First-principles data

[GGA-PBEsol] MnMoN [#31]: computed band gap = 0.00 eV
[HSE] W3As4Se12 [#157]: computed band gap = 0.93 eV
[r²SCAN+rVV10] CoGeMoSe6 [#156]: computed band gap = 0.00 eV
[r²SCAN+U] Ni2MoO6 [P-3]: computed band gap = 0.94 eV
[HSE] Zn2AuInO4 [#166]: computed band gap = 0.88 eV
[r²SCAN] FeAu [P4/mmm]: computed band gap = 0.00 eV
[r²SCAN+U] Mg11Ni2Mn7Ge10O40 [R-3m]: computed band gap = 1.59 eV
[HSE] Sc2TiO5 [#12]: computed band gap = 4.04 eV
[HSE] NaRuO3 [#167]: computed band gap = 1.44 eV
[r²SCAN+U] CuCoB2O5 [#14]: computed band gap = 1.66 eV
[r²SCAN] TaF [P-1]: computed band gap = 0.00 eV
[r²SCAN+rVV10] Y2Cu2MgS5 [#63]: computed band gap = 1.44 eV
[HSE06 with spin-orbit coupling] Fr4Sr3CaBi4 [#111]: computed band gap = 0.73 eV
[r²SCAN+rVV10] FeCoRuSi [#216]: computed band gap = 0.00 eV
[r²SCAN] Pt2IrO6 [#12] (remark: without spin-orbit coupling): computed band gap = 0.00 eV
[HSE] Mg6ZnFe17O31N [#1]: computed band gap = 2.70 eV